compound; symmetry; case; theory; remark; result
TiSn3S7Se; -; ultrathin sheet; LDA; -; E_vac − E_VBM 6.67 eV
Ga3PAs2; No. 44; (100) facet, film thickness 3.9 Å; PBEsol; -; surface energy per unit area 0.60 J m-2
NaSnSb; No. 186; -; rSCAN; -; mean atomic volume 32.0 Å³ per atom
CoMgCr4O8; No. 216; N incorporated on the O sublattice (next to 1 Co and 3 Cr), 12.5% N substitution; r2SCAN; not the ground state; "a-axis lattice constant 8.332 Å; mean dopant–neighbour distance over the 4 closest atoms 1.945 Å; relative change in volume per atom -0.890 %"